Simulation summary

The etch step F2(g) → F (on a further Si) + F (on the site's own Sn and its neighbour Si), with the surface's Sn-Si parted (the first reaction of F2 near the Sn-Si back bond of (*Si)2(*SiH)SnH; Sn in place of the reacting Si atom) on H-Si(100) surface (2×1, 1 H on each dimer atom) (simulation cell of 1.18 nm²) was studied in r2SCAN+rVV10, where its change in zero-point energy from the separated reactants to the product equals 0.06 eV.